Calculated properties

crystal  symmetry  theory  cell volume per atom [Å^3/atom]
Sr3CaAl4O10  P1  HSE06 hybrid DFT  12.3
Ag3Al  R-3m  PET-OMAD-S (machine-learned potential)  16.4
RhCoVNb₅  Pmm2, #25  PET-OMat-S (machine-learned potential)  16.3
Pd₂Ni₆PtFeMn₂  P1, #1  PET-OMat-S (machine-learned potential)  12.6